Computed values

compound & case & functional & remark & result \\
\hline
gaseous LaCl3(NCMe) & name: (acetonitrile)trichlorolanthanum & G0W0@ωB97X-D3(BJ)//ωB97X-D3(BJ) & not checked against measurements & binding energy of occupied level 7 (counted from the highest, with levels of like energy grouped) 19.3 eV; binding energy of occupied level 8 (counted from the highest, with levels of like energy grouped) 22.5 eV; binding energy of occupied level 9 (counted from the highest, with levels of like energy grouped) 23.1 eV; binding energy of occupied level 10 (counted from the highest, with levels of like energy grouped) 26.6 eV; binding energy of occupied level 11 (counted from the highest, with levels of like energy grouped) 26.6 eV; binding energy of occupied level 12 (counted from the highest, with levels of like energy grouped) 26.6 eV \\
gaseous CdCl & name: cadmium monochloride & G0W0@ωB97X-D3(BJ)//ωB97X-D3(BJ) & not checked against measurements & binding energy of occupied level 7 (counted from the highest, with levels of like energy grouped) 23.7 eV \\
gaseous ReO2(OMe) & name: methoxodioxorhenium & G0W0@ωB97X-D3(BJ)//ωB97X-D3(BJ) & not checked against measurements & binding energy of occupied level 7 (counted from the highest, with levels of like energy grouped) 14.8 eV; binding energy of occupied level 8 (counted from the highest, with levels of like energy grouped) 15.1 eV; binding energy of occupied level 9 (counted from the highest, with levels of like energy grouped) 17.0 eV; binding energy of occupied level 10 (counted from the highest, with levels of like energy grouped) 17.1 eV; binding energy of occupied level 11 (counted from the highest, with levels of like energy grouped) 17.9 eV; binding energy of occupied level 12 (counted from the highest, with levels of like energy grouped) 23.7 eV \\
gaseous Ti(OtBu)2 & name: bis(tert-butoxo)titanium & G0W0@ωB97X-D3(BJ)//ωB97X-D3(BJ) & not checked against measurements & binding energy of occupied level 7 (counted from the highest, with levels of like energy grouped) 13.0 eV; binding energy of occupied level 8 (counted from the highest, with levels of like energy grouped) 13.4 eV; binding energy of occupied level 9 (counted from the highest, with levels of like energy grouped) 13.9 eV; binding energy of occupied level 10 (counted from the highest, with levels of like energy grouped) 15.3 eV; binding energy of occupied level 11 (counted from the highest, with levels of like energy grouped) 15.5 eV; binding energy of occupied level 12 (counted from the highest, with levels of like energy grouped) 15.9 eV \\